DFT-PBEsol gives an ordered alloy with Ge substituting for 1 of 16 Si atoms in elemental silicon in Fd-3m, #227 (cell formula Si15Ge, SG F-43m, charge 0, shear plane (111), shear direction [11-2], other σij = 0) a shear stress based on instantaneous area at a shear strain γ of 1.4% of 0.73 GPa, a shear stress based on instantaneous area at a shear strain γ of 3.5% of 1.76 GPa, a shear stress based on instantaneous area at a shear strain γ of 7% of 3.25 GPa, a shear stress based on instantaneous area at a shear strain γ of 10.5% of 4.41 GPa, a shear stress based on instantaneous area at a shear strain γ of 14% of 5.31 GPa and a shear stress based on instantaneous area at a shear strain γ of 17.5% of 5.88 GPa.
DFT (r2SCAN) predicts that magnesium monoxide in Fm-3m, #225 (under (111)[11-2] shear, all other stress components relaxed) (remark: past the first instability in r2SCAN) has a shear stress based on instantaneous area at a shear strain γ of 21% of 23.5 GPa, a shear stress based on instantaneous area at a shear strain γ of 24.5% of 25.8 GPa, a shear stress based on instantaneous area at a shear strain γ of 28% of 27.7 GPa, a shear stress based on instantaneous area at a shear strain γ of 31.5% of 28.9 GPa, a shear stress based on instantaneous area at a shear strain γ of 35% of 29.8 GPa and a shear stress based on instantaneous area at a shear strain γ of 38.5% of 30.1 GPa.
RPBE predicts that indium monophosphide in F-43m, #216 (under (111)[1-10] shear, all other stress components relaxed) has a shear stress based on instantaneous area at a shear strain γ of 21% of 4.18 GPa, a shear stress based on instantaneous area at a shear strain γ of 24.5% of 4.56 GPa, a shear stress based on instantaneous area at a shear strain γ of 28% of 4.83 GPa, a shear stress based on instantaneous area at a shear strain γ of 31.5% of 4.96 GPa, a shear stress based on instantaneous area at a shear strain γ of 33.4% of 4.99 GPa and a shear stress based on instantaneous area at a shear strain γ of 35% of 4.97 GPa.
RPBE gives an ordered alloy with Fe substituting for 1 of 8 Al atoms in aluminium nitride in P63mc, #186 (B4 parent lattice, cell formula Al7FeN8, cell symmetry P3m1, total charge 0, shear plane (10-10), shear direction [-12-10], all other stresses zero) a shear stress based on instantaneous area at a shear strain γ of 1.4% of 1.53 GPa, a shear stress based on instantaneous area at a shear strain γ of 3.5% of 3.79 GPa, a shear stress based on instantaneous area at a shear strain γ of 7% of 7.38 GPa, a shear stress based on instantaneous area at a shear strain γ of 10.5% of 10.6 GPa, a shear stress based on instantaneous area at a shear strain γ of 14% of 13.2 GPa and a shear stress based on instantaneous area at a shear strain γ of 17.5% of 15.2 GPa.
DFT (r2SCAN) predicts that carbon in Fd-3m, #227 (under (001)[110] shear, all other stress components relaxed) has a shear stress based on instantaneous area at a shear strain γ of 1.4% of 8.26 GPa, a shear stress based on instantaneous area at a shear strain γ of 3.5% of 20.5 GPa, a shear stress based on instantaneous area at a shear strain γ of 7% of 40.4 GPa, a shear stress based on instantaneous area at a shear strain γ of 10.5% of 58.9 GPa, a shear stress based on instantaneous area at a shear strain γ of 14% of 75.2 GPa and a shear stress based on instantaneous area at a shear strain γ of 17.5% of 88.0 GPa.
DFT-PBEsol predicts that gallium monoarsenide in F-43m, #216 (under (110)[001] shear, all other stress components relaxed) has a shear stress based on instantaneous area at a shear strain γ of 1.4% of 0.79 GPa, a shear stress based on instantaneous area at a shear strain γ of 3.5% of 1.92 GPa, a shear stress based on instantaneous area at a shear strain γ of 7% of 3.83 GPa, a shear stress based on instantaneous area at a shear strain γ of 10.5% of 5.69 GPa, a shear stress based on instantaneous area at a shear strain γ of 14% of 7.42 GPa and a shear stress based on instantaneous area at a shear strain γ of 17.5% of 8.97 GPa.
DFT-PBEsol predicts that zirconium boride in P6/mmm, #191 (structure type AlB2, shear plane (0001), shear direction [1-100], other σij = 0) has a shear stress based on instantaneous area at a shear strain γ of 21% of 41.5 GPa.
RPBE predicts that strontium titanium trioxide in Pm-3m, #221 (cubic perovskite, (110)[001] shear, remaining stress components relaxed) (remark: in r2SCAN the structure is unstable, or nearly so, even before it's strained) has a shear stress based on instantaneous area at a shear strain γ of 21% of 21.8 GPa, a shear stress based on instantaneous area at a shear strain γ of 24.5% of 25.0 GPa, a shear stress based on instantaneous area at a shear strain γ of 28% of 27.8 GPa, a shear stress based on instantaneous area at a shear strain γ of 31.5% of 30.1 GPa, a shear stress based on instantaneous area at a shear strain γ of 35% of 31.9 GPa and a shear stress based on instantaneous area at a shear strain γ of 38.5% of 32.9 GPa.
RPBE gives hafnium(IV) oxide in P21/c, #14 (baddeleyite form, lattice parameters a < b < c, monoclinic angle β = 100°, under (011)[100] shear stress only) a shear stress based on instantaneous area at a shear strain γ of 1.4% of 1.33 GPa, a shear stress based on instantaneous area at a shear strain γ of 3.5% of 3.20 GPa, a shear stress based on instantaneous area at a shear strain γ of 5.2% of 4.62 GPa, a shear stress based on instantaneous area at a shear strain γ of 6.1% of 5.23 GPa, a shear stress based on instantaneous area at a shear strain γ of 7% of 5.78 GPa and a shear stress based on instantaneous area at a shear strain γ of 8.8% of 6.40 GPa.
DFT (r2SCAN) predicts that AlAs in F-43m (in shear on (111) along [1-10], other stresses relaxed) has a shear stress based on instantaneous area at a shear strain γ of 1.4% of 0.51 GPa, a shear stress based on instantaneous area at a shear strain γ of 3.5% of 1.27 GPa, a shear stress based on instantaneous area at a shear strain γ of 7% of 2.48 GPa, a shear stress based on instantaneous area at a shear strain γ of 10.5% of 3.60 GPa, a shear stress based on instantaneous area at a shear strain γ of 14% of 4.60 GPa and a shear stress based on instantaneous area at a shear strain γ of 17.5% of 5.45 GPa.
RPBE gives Nb in Im-3m (in shear on (123) along [11-1], other stresses relaxed) a shear stress based on instantaneous area at a shear strain γ of 21% of 7.90 GPa, a shear stress based on instantaneous area at a shear strain γ of 24.5% of 8.68 GPa and a shear stress based on instantaneous area at a shear strain γ of 26.2% of 8.63 GPa.
RPBE predicts that ceric oxide in Fm-3m, #225 (fluorite structure, (001)[110] shear, other stress components relaxed) has a shear stress based on instantaneous area at a shear strain γ of 21% of 6.41 GPa.
RPBE gives Pt in Fm-3m (in shear on (001) along [110], other stresses relaxed) (remark: sensitive to the electronic smearing) a shear stress based on instantaneous area at a shear strain γ of 1.4% of 0.72 GPa and a shear stress based on instantaneous area at a shear strain γ of 3.5% of 1.75 GPa.
RPBE predicts that calcium difluoride in Fm-3m, #225 (fluorite structure, (001)[100] shear, other stress components relaxed) (remark: past the first instability in r2SCAN) has a shear stress based on instantaneous area at a shear strain γ of 24.5% of 5.08 GPa, a shear stress based on instantaneous area at a shear strain γ of 28% of 5.57 GPa, a shear stress based on instantaneous area at a shear strain γ of 31.5% of 5.97 GPa, a shear stress based on instantaneous area at a shear strain γ of 35% of 6.23 GPa, a shear stress based on instantaneous area at a shear strain γ of 38.5% of 6.35 GPa and a shear stress based on instantaneous area at a shear strain γ of 42% of 6.37 GPa.
DFT (r2SCAN) gives NiAl in Pm-3m (in shear on (112) along [-1-11], other stresses relaxed) a shear stress based on instantaneous area at a shear strain γ of 42% of 8.34 GPa, a shear stress based on instantaneous area at a shear strain γ of 45.5% of 8.35 GPa, a shear stress based on instantaneous area at a shear strain γ of 49% of 8.24 GPa and a shear stress based on instantaneous area at a shear strain γ of 52.5% of 8.08 GPa.
DFT (r2SCAN) predicts that nickel monosilicide in Pnma, #62 (MnP-type, b < a < c, (001)[010] shear, all other stress components relaxed) (remark: not well converged with the k-mesh, so an early peak may not be real) has a shear stress based on instantaneous area at a shear strain γ of 10.9% of 8.57 GPa, a shear stress based on instantaneous area at a shear strain γ of 11.4% of 8.18 GPa, a shear stress based on instantaneous area at a shear strain γ of 12.2% of 7.51 GPa and a shear stress based on instantaneous area at a shear strain γ of 14% of 7.88 GPa.
RPBE gives carborundum in F-43m, #216 (under (111)[1-10] shear, all other stress components relaxed) a shear stress based on instantaneous area at a shear strain γ of 1.4% of 2.10 GPa, a shear stress based on instantaneous area at a shear strain γ of 3.5% of 5.23 GPa, a shear stress based on instantaneous area at a shear strain γ of 7% of 10.2 GPa, a shear stress based on instantaneous area at a shear strain γ of 10.5% of 14.9 GPa, a shear stress based on instantaneous area at a shear strain γ of 14% of 19.0 GPa and a shear stress based on instantaneous area at a shear strain γ of 17.5% of 22.5 GPa.
DFT-PBEsol predicts that gallium sesquioxide in C2/m, #12 (β-Ga2O3 structure, b < c < a, β = 104°, (100)[011] shear, other stress components relaxed) has a shear stress based on instantaneous area at a shear strain γ of 1.4% of 1.09 GPa, a shear stress based on instantaneous area at a shear strain γ of 3.5% of 2.76 GPa, a shear stress based on instantaneous area at a shear strain γ of 7% of 5.57 GPa, a shear stress based on instantaneous area at a shear strain γ of 10.5% of 8.35 GPa, a shear stress based on instantaneous area at a shear strain γ of 14% of 11.1 GPa and a shear stress based on instantaneous area at a shear strain γ of 17.5% of 13.7 GPa.
RPBE predicts that boron monoarsenide in F-43m, #216 (under (111)[11-2] shear, all other stress components relaxed) has a shear stress based on instantaneous area at a shear strain γ of 42% of 18.3 GPa, a shear stress based on instantaneous area at a shear strain γ of 45.5% of 18.1 GPa and a shear stress based on instantaneous area at a shear strain γ of 49% of 18.1 GPa.
RPBE predicts that ZnO in P63mc (wurtzite structure, in shear on (10-10) along [0001], other stresses relaxed) has a shear stress based on instantaneous area at a shear strain γ of 1.4% of 0.52 GPa, a shear stress based on instantaneous area at a shear strain γ of 3.5% of 1.30 GPa, a shear stress based on instantaneous area at a shear strain γ of 7% of 2.60 GPa, a shear stress based on instantaneous area at a shear strain γ of 10.5% of 3.90 GPa, a shear stress based on instantaneous area at a shear strain γ of 14% of 5.20 GPa and a shear stress based on instantaneous area at a shear strain γ of 17.5% of 6.48 GPa.
DFT-PBEsol gives scandium trialuminide in Pm-3m, #221 (L12 structure, in shear on (111) along [1-10], other stresses relaxed) a shear stress based on instantaneous area at a shear strain γ of 1.4% of 1.11 GPa, a shear stress based on instantaneous area at a shear strain γ of 3.5% of 2.70 GPa, a shear stress based on instantaneous area at a shear strain γ of 7% of 4.97 GPa, a shear stress based on instantaneous area at a shear strain γ of 10.5% of 6.43 GPa, a shear stress based on instantaneous area at a shear strain γ of 14% of 7.13 GPa and a shear stress based on instantaneous area at a shear strain γ of 17.5% of 7.60 GPa.
DFT-PBEsol gives tantalum(III) nitride in Fm-3m, #225 (under (111)[11-2] shear, all other stress components relaxed) (remark: in r2SCAN the structure is unstable, or nearly so, even before it's strained) a shear stress based on instantaneous area at a shear strain γ of 1.4% of 1.76 GPa, a shear stress based on instantaneous area at a shear strain γ of 3.5% of 4.56 GPa, a shear stress based on instantaneous area at a shear strain γ of 7% of 8.43 GPa, a shear stress based on instantaneous area at a shear strain γ of 8.8% of 10.3 GPa, a shear stress based on instantaneous area at a shear strain γ of 9.6% of 10.7 GPa and a shear stress based on instantaneous area at a shear strain γ of 10.5% of 10.5 GPa.
RPBE gives Al in Fm-3m (under a constant hydrostatic pressure of 8 GPa, in shear on (111) along [11-2], other stresses relaxed, stress and strain counted from the hydrostatic state) a shear stress based on instantaneous area at a shear strain γ of 1.4% of 0.57 GPa, a shear stress based on instantaneous area at a shear strain γ of 3.5% of 1.39 GPa, a shear stress based on instantaneous area at a shear strain γ of 7% of 2.65 GPa, a shear stress based on instantaneous area at a shear strain γ of 10.5% of 3.46 GPa and a shear stress based on instantaneous area at a shear strain γ of 14% of 3.98 GPa.
DFT (r2SCAN) gives tungsten silicide in I4/mmm, #139 (C11b-type, sheared along [1-11] on the (110) plane, remaining stresses relaxed to zero) a shear stress based on instantaneous area at a shear strain γ of 21% of 30.1 GPa, a shear stress based on instantaneous area at a shear strain γ of 24.5% of 30.7 GPa and a shear stress based on instantaneous area at a shear strain γ of 28% of 29.9 GPa.
DFT-PBEsol predicts that ruthenium monoaluminide in Pm-3m, #221 (under (123)[11-1] shear, all other stress components relaxed) has a shear stress based on instantaneous area at a shear strain γ of 1.4% of 1.39 GPa, a shear stress based on instantaneous area at a shear strain γ of 3.5% of 3.50 GPa, a shear stress based on instantaneous area at a shear strain γ of 7% of 7.10 GPa, a shear stress based on instantaneous area at a shear strain γ of 10.5% of 10.7 GPa, a shear stress based on instantaneous area at a shear strain γ of 14% of 14.1 GPa and a shear stress based on instantaneous area at a shear strain γ of 17.5% of 16.9 GPa.
DFT (r2SCAN) gives rhodium aluminide in Pm-3m, #221 (under (112)[-1-11] shear, all other stress components relaxed) a shear stress based on instantaneous area at a shear strain γ of 21% of 11.4 GPa, a shear stress based on instantaneous area at a shear strain γ of 24.5% of 12.5 GPa, a shear stress based on instantaneous area at a shear strain γ of 28% of 13.4 GPa, a shear stress based on instantaneous area at a shear strain γ of 31.5% of 13.8 GPa, a shear stress based on instantaneous area at a shear strain γ of 35% of 13.6 GPa and a shear stress based on instantaneous area at a shear strain γ of 38.5% of 13.4 GPa.
DFT (r2SCAN) predicts that an ordered alloy with In substituting for 1 of 2 Ga atoms in gallium mononitride in P63mc, #186 (WZ, GaInN2 cell, P3m1, net charge 0, full In (0001) planes, pure shear on the (10-10)[-12-10] slip system, other σij relaxed) has a shear stress based on instantaneous area at a shear strain γ of 1.4% of 1.04 GPa, a shear stress based on instantaneous area at a shear strain γ of 3.5% of 2.60 GPa, a shear stress based on instantaneous area at a shear strain γ of 7% of 5.08 GPa, a shear stress based on instantaneous area at a shear strain γ of 10.5% of 7.31 GPa, a shear stress based on instantaneous area at a shear strain γ of 14% of 9.21 GPa and a shear stress based on instantaneous area at a shear strain γ of 17.5% of 10.8 GPa.
DFT (r2SCAN) gives gold dialuminide in Fm-3m, #225 (fluorite structure, (001)[100] shear, other stress components relaxed) (remark: the structure may change to another form before the highest stress) a shear stress based on instantaneous area at a shear strain γ of 26.2% of 5.01 GPa and a shear stress based on instantaneous area at a shear strain γ of 28% of 4.92 GPa.
DFT-PBEsol predicts that elemental rhodium in Fm-3m, #225 (under (110)[001] shear, all other stress components relaxed) (remark: past the first instability in r2SCAN) has a shear stress based on instantaneous area at a shear strain γ of 14% of 26.1 GPa, a shear stress based on instantaneous area at a shear strain γ of 17.5% of 30.2 GPa, a shear stress based on instantaneous area at a shear strain γ of 21% of 33.2 GPa, a shear stress based on instantaneous area at a shear strain γ of 24.5% of 35.2 GPa, a shear stress based on instantaneous area at a shear strain γ of 28% of 36.1 GPa and a shear stress based on instantaneous area at a shear strain γ of 29.8% of 36.0 GPa.
DFT-PBEsol predicts that molybdenum in Im-3m, #229 (under (001)[100] shear, all other stress components relaxed) has a shear stress based on instantaneous area at a shear strain γ of 21% of 20.8 GPa, a shear stress based on instantaneous area at a shear strain γ of 22.8% of 21.7 GPa, a shear stress based on instantaneous area at a shear strain γ of 24.5% of 22.0 GPa, a shear stress based on instantaneous area at a shear strain γ of 26.2% of 21.4 GPa and a shear stress based on instantaneous area at a shear strain γ of 28% of 19.4 GPa.
RPBE gives boron nitride in F-43m, #216 (under (111)[-1-12] shear, all other stress components relaxed) a shear stress based on instantaneous area at a shear strain γ of 21% of 76.3 GPa, a shear stress based on instantaneous area at a shear strain γ of 23.8% of 83.3 GPa, a shear stress based on instantaneous area at a shear strain γ of 24.5% of 83.8 GPa and a shear stress based on instantaneous area at a shear strain γ of 25.4% of 81.5 GPa.
RPBE predicts that elemental iron in Im-3m, #229 (under (001)[100] shear, all other stress components relaxed) (remark: functionals differ widely for this metal) has a shear stress based on instantaneous area at a shear strain γ of 1.4% of 1.19 GPa, a shear stress based on instantaneous area at a shear strain γ of 3.5% of 2.91 GPa, a shear stress based on instantaneous area at a shear strain γ of 7% of 6.13 GPa, a shear stress based on instantaneous area at a shear strain γ of 10.5% of 9.57 GPa, a shear stress based on instantaneous area at a shear strain γ of 12.2% of 10.9 GPa and a shear stress based on instantaneous area at a shear strain γ of 14% of 12.0 GPa.